PdPt₃Si₄ [P2₁/m] was studied in PBE, where its electronic DOS in a window of about ±0.4 eV centered on the Fermi energy equals 0.244 states/eV per atom.
Si substituting for Ga (site 3 of 3) in Ga3AlAs2Bi2 [Pm] (16.7% Si) was studied in PBE, where its electronic DOS in a window of about ±0.4 eV centered on the Fermi energy equals 0.184 states/eV per atom.
Ge substituting for Si in orthorhombic PtSi [Pnma] (12.5% Ge) was studied in LDA, where its electronic DOS in a window of about ±0.4 eV centered on the Fermi energy equals 0.243 states/eV per atom.
Sc substituting for Nb (site 1 of 3) in TaNbC [P3m1] (8.33% Sc) was studied in PBE, where its electronic DOS in a window of about ±0.4 eV centered on the Fermi energy equals 0.415 states/eV per atom.